Computed values

When V<sub>3</sub>Ru<sub>5</sub> intermetallic (No. 55) is calculated with r2SCAN, the formation energy per atom is -0.3 eV atom⁻¹.
When Mg2InGa5 (Pbam) is calculated with r2SCAN, the formation energy per atom is 0.0 eV atom⁻¹.
When YFe<sub>6</sub>Al<sub>6</sub> intermetallic (No. 71) is calculated with r2SCAN, the formation energy per atom is -0.3 eV atom⁻¹.
When TlInBrCl (No. 160) is calculated with r²SCAN+rVV10, the formation energy per atom is -0.9 eV atom⁻¹.
When ScIrAl (P-62m) is calculated with r2SCAN, the formation energy per atom is -1.0 eV atom⁻¹.
When Rb2NaLuBr6 (Fm-3m) is calculated with r²SCAN+rVV10, the formation energy per atom is -2.0 eV atom⁻¹.
When Ba<sub>2</sub>Ni intermetallic (No. 136) is calculated with r2SCAN, the formation energy per atom is 0.1 eV atom⁻¹.
When La<sub>5</sub>Cu<sub>4</sub>GaAl<sub>15</sub> intermetallic (No. 107) is calculated with r2SCAN, the formation energy per atom is -0.5 eV atom⁻¹.
When KCdICl<sub>2</sub> (No. 63) is calculated with r²SCAN+rVV10, the formation energy per atom is -1.5 eV atom⁻¹.
When Pt<sub>3</sub>Zn<sub>2</sub>Al intermetallic (No. 164) is calculated with r2SCAN, the formation energy per atom is -0.7 eV atom⁻¹.
We ran r²SCAN+rVV10 on C<sub>10</sub>H<sub>10</sub>F<sub>4</sub>N<sub>3</sub>NbO (No. 9) and found that its formation energy per atom is -0.7 eV atom⁻¹.
When Pd<sub>5</sub>Pt<sub>2</sub>Cu<sub>5</sub> intermetallic (No. 12) is calculated with r2SCAN, the formation energy per atom is -0.1 eV atom⁻¹.
When Ti<sub>3</sub>NbFe<sub>2</sub> intermetallic (No. 123) is calculated with r2SCAN, the formation energy per atom is -0.1 eV atom⁻¹.
We ran r²SCAN+U+rVV10 on TlGeVI<sub>6</sub> (No. 149) and found that its formation energy per atom is -0.5 eV atom⁻¹.
When WRu<sub>4</sub>Al<sub>3</sub> intermetallic (No. 139) is calculated with r2SCAN, the formation energy per atom is -0.7 eV atom⁻¹.
We ran r²SCAN+rVV10 on Y5Bi2Sb2 (Cmce) and found that its formation energy per atom is -1.1 eV atom⁻¹.